GGA-PBEsol predicts that a neutral Sc-on-Rh antisite defect (ScRh) (next to 8 Sc) in tetragonal Sc-Rh-In compound Sc$_{4}$Rh$_{5}$In (P4/mmm) (40-site supercell, all Δμ = 0 relative to the elemental phases) has a defect formation enthalpy ΔH$_{f}$ of 2.92 eV.
r2SCAN+SOC predicts that a neutral B interstitial defect (B$_{i}$) in tetragonal Ta-Nb-W-Mo compound TaNbW$_{4}$Mo$_{2}$ (P$\bar{4}$m2) (32-site supercell, all Δμ = 0 relative to the elemental phases) (remark: doubtful: it includes the strain energy of another functional's geometry) has a defect formation enthalpy ΔH$_{f}$ of 1.82 eV.
GGA-PBEsol predicts that a neutral H interstitial defect (H$_{i}$) in monoclinic cobalt platinum nickel silicide (CoPt$_{4}$Ni$_{3}$Si$_{4}$) (Pm) (24-site supercell, all Δμ = 0 relative to the elemental phases) has a defect formation enthalpy ΔH$_{f}$ of 0.82 eV.
AM05 predicts that a neutral Au vacancy in LaAuN (P4/nmm) (24-atom cell, from the pure elements) (remark: doubtful: it includes the strain energy of another functional's geometry) has a defect formation enthalpy ΔH$_{f}$ of 0.91 eV.